Simulation summary

[harmonic transition-state theory on RPBE//rev-vdW-DF2] Rh(acac)3(ads) → Rh(acac)2(ads) + acac(ads) on C2H5-precovered Rh(111) (3.2 C2H5/nm²), 1.57 nm² cell, acac: acetylacetonate (remark: DFT didn't follow the whole path; may be too fast, as any rise to the separated fragments isn't counted; the reactant is unbound in this method, so this means little): log10 of the forward rate constant in s⁻¹ (200 °C) = -2.4, log10 of the forward rate constant in s⁻¹ (300 °C) = 0.4, log10 of the forward rate constant in s⁻¹ (400 °C) = 2.4
[harmonic transition-state theory on optB88-vdW//rev-vdW-DF2] cyclo[CH(SiCl)CHCHCHCH](ad) → C5H5(ad) + SiCl(ad) reaction on the Si termination of HfSi(210) (unit cell with b < c < a) (remark: the same calculation in rev-vdW-DF2 missed its lab check on barriers; the saddle has no imaginary mode on a rigid slab): log10 of the forward rate constant in s⁻¹ (200 °C) = 5.8, log10 of the forward rate constant in s⁻¹ (300 °C) = 6.9, log10 of the forward rate constant in s⁻¹ (400 °C) = 7.7, log10 of the backward rate constant in s⁻¹ (300 °C, per site at unit coverages) = 4.6
[harmonic transition-state theory on RPBE//rev-vdW-DF2] the reaction Ru(dmpd)2* → Ru(dmpd)* + dmpd* on Ru(10-15) precovered with 1.2 dmpd per nm², 1.69 nm² cell, dmpd: 2,4-dimethylpentadienyl (remark: an adsorbed state may be short-lived; a lower path may have been missed; the saddle is mainly another motion than the bond's breaking; may be too fast, as any rise to the separated fragments isn't counted; DFT didn't follow the whole path; the reactant is unbound in this method, so this means little): log10 of the forward rate constant in s⁻¹ (200 °C) = 11.2, log10 of the forward rate constant in s⁻¹ (300 °C) = 11.6, log10 of the forward rate constant in s⁻¹ (400 °C) = 12.0
[harmonic transition-state theory on RPBE//rev-vdW-DF2] reaction HfNCl* + H* → HfN* + HCl* on Hf/N-terminated HfN(100) (remark: freeing the products takes more than this barrier; the path's real top is probably higher; only an estimate, as no saddle converged; a reactant or product has no intact minimum): log10 of the forward rate constant in s⁻¹ (200 °C, per site at unit coverages) = -17.2, log10 of the forward rate constant in s⁻¹ (300 °C, per site at unit coverages) = -11.7, log10 of the forward rate constant in s⁻¹ (400 °C, per site at unit coverages) = -7.8
[harmonic transition-state theory on optB88-vdW//rev-vdW-DF2] CH3NC(CH3)NCH2* dissociation to CH3NC(CH3)NCH* + H* on the RuAl(110) surface exposing both Al and Ru (remark: the same calculation in rev-vdW-DF2 missed its lab check on barriers): log10 of the forward rate constant in s⁻¹ (200 °C) = 12.7, log10 of the forward rate constant in s⁻¹ (300 °C) = 12.8, log10 of the forward rate constant in s⁻¹ (400 °C) = 12.9, log10 of the backward rate constant in s⁻¹ (300 °C, per site at unit coverages) = 7.6, log10 of the reaction probability per collision from the gas (300 °C) = 0.0
[harmonic transition-state theory on optB88-vdW//rev-vdW-DF2] H atom transfer from adsorbed CH2 to the Al-terminated Ni2Al3(10-11) surface, leaving CH* (remark: the same calculation in rev-vdW-DF2 missed its lab check on barriers): log10 of the forward rate constant in s⁻¹ (200 °C) = 1.0, log10 of the forward rate constant in s⁻¹ (300 °C) = 3.1, log10 of the forward rate constant in s⁻¹ (400 °C) = 4.6, log10 of the backward rate constant in s⁻¹ (300 °C, per site at unit coverages) = -3.2
[harmonic transition-state theory on optB88-vdW//rev-vdW-DF2] reaction Ir(EtCp)(chd)* → Ir(chd)* + (EtCp)* on Ir(211) precovered with 7.7 NH per nm², 1.82 nm² cell, chd: 1,3-cyclohexadiene (remark: the same calculation in rev-vdW-DF2 missed its lab check on clean surfaces' barriers; an adsorbate's ring lies on the surface, and has nearly left its metal; may be too fast, as any rise to the separated fragments isn't counted): log10 of the forward rate constant in s⁻¹ (200 °C) = 9.3, log10 of the forward rate constant in s⁻¹ (300 °C) = 10.1, log10 of the forward rate constant in s⁻¹ (400 °C) = 10.6
[harmonic transition-state theory on optB88-vdW//rev-vdW-DF2] the reaction Al(N(CH3)2)2(acac)* → Al(N(CH3)2)2* + acac* on Al-terminated NiAl(100), acac: acetylacetonate (remark: the same calculation in rev-vdW-DF2 missed its lab check on barriers; DFT didn't follow the whole path): log10 of the forward rate constant in s⁻¹ (200 °C) = 1.9, log10 of the forward rate constant in s⁻¹ (300 °C) = 3.9, log10 of the forward rate constant in s⁻¹ (400 °C) = 5.3, log10 of the backward rate constant in s⁻¹ (300 °C, per site at unit coverages) = 3.6, log10 of the reaction probability per collision from the gas (300 °C) = 0.0
[harmonic transition-state theory on r2SCAN+rVV10//rev-vdW-DF2] elementary step SiCH3* → CH3* + Si* on the Al/Cu-terminated θ-CuAl2(101) surface (remark: the same calculation in rev-vdW-DF2 missed its lab check on barriers): log10 of the forward rate constant in s⁻¹ (200 °C) = 1.7, log10 of the forward rate constant in s⁻¹ (300 °C) = 3.5, log10 of the forward rate constant in s⁻¹ (400 °C) = 4.8, log10 of the backward rate constant in s⁻¹ (300 °C, per site at unit coverages) = 2.8
[harmonic transition-state theory on r2SCAN+rVV10//rev-vdW-DF2] elementary step Mo(CO)6* → Mo(CO)5* + CO* over Mo/Si-terminated MoSi2(110) (tetragonal phase) (remark: the same calculation in rev-vdW-DF2 missed its lab check on barriers; DFT didn't follow the whole path; the saddle is mainly another motion than the bond's breaking): log10 of the forward rate constant in s⁻¹ (200 °C) = 8.8, log10 of the forward rate constant in s⁻¹ (300 °C) = 9.4, log10 of the forward rate constant in s⁻¹ (400 °C) = 9.9, log10 of the reaction probability per collision from the gas (300 °C) = 0.0
[harmonic transition-state theory on rev-vdW-DF2] MoOCl3* → MoOCl2* + Cl* on Mo(110) precovered with 10.7 NH/nm², 1.12 nm² of surface per periodic cell (remark: this method missed its lab check on clean surfaces' barriers; the layer rearranges into a higher form than its reference, and a lower one may exist; it may split as it lands; may be too fast, as any rise to the separated fragments isn't counted): log10 of the forward rate constant in s⁻¹ (200 °C) = 9.0, log10 of the forward rate constant in s⁻¹ (300 °C) = 9.6, log10 of the forward rate constant in s⁻¹ (400 °C) = 10.0
[harmonic transition-state theory on rev-vdW-DF2] Co(tmeda)Cl2* + SiI3* → Co(tmeda)Cl* + SiClI3* on Co/Si-terminated CoSi2(110), tmeda: tetramethylethylenediamine (remark: this method missed its lab check on barriers; close to its periodic image, so may depend on the cell's size; only an estimate, as no saddle converged): log10 of the forward rate constant in s⁻¹ (200 °C, per site at unit coverages) = 4.7, log10 of the forward rate constant in s⁻¹ (300 °C, per site at unit coverages) = 6.2, log10 of the forward rate constant in s⁻¹ (400 °C, per site at unit coverages) = 7.2, log10 of the backward rate constant in s⁻¹ (300 °C, per site at unit coverages) = 10.4